We ran r2SCAN+rVV10 on ordered Mg0.75Cd0.25Te (P-43m) and found that its bulk modulus is 40 GPa.
We ran r2SCAN on SrS2C2N2 (C2/c) and found that its bulk modulus is 27 GPa.
When the Hf-Au-Bi compound Hf6AuBi2 (P-62m) is calculated with r2SCAN, the bulk modulus is 122 GPa.
When platinum iodide (PtI3) (C2/c) is calculated with r2SCAN+rVV10, the bulk modulus is 22 GPa.
When strontium magnesium copper germanide (SrMg2Cu2Ge2) (R-3m) is calculated with r2SCAN, the bulk modulus is 63 GPa.
We ran r2SCAN+rVV10 on AlSbO3 (R-3) and found that its bulk modulus is 49 GPa.
When strontium silver selenide (SrAg2Se2) (I4/mmm) is calculated with r2SCAN, the bulk modulus is 57 GPa.
When the Co-Cu-Al compound CoCu2Al7 (P4/mnc) is calculated with r2SCAN, the bulk modulus is 124 GPa.
We ran r2SCAN+rVV10 on potassium titanium phosphide (K2TiP2) (Ibam) and found that its bulk modulus is 29 GPa.
When Sc2Ni2Ge (Immm) is calculated with r2SCAN, the bulk modulus is 126 GPa.
We ran r2SCAN+rVV10 on BOS (Pm) and found that its bulk modulus is 46 GPa.
When orthorhombic Cu2GeSe3 is calculated with r2SCAN, the bulk modulus is 68 GPa.